Simulation summary

According to HSE06, the Ti-Ca pair (TiHf–CaHf) in monoclinic hafnium oxide (remark: the host may rearrange around Ca_Hf–Ti_Hf(+1); the host may rearrange around Ca_Hf(0)) has a complex binding energy (Ca_Hf^{×} + Ti_Hf^{•} → (Ca_Hf-Ti_Hf)^{•}, energy cost of separating the pair) of 0.53 eV.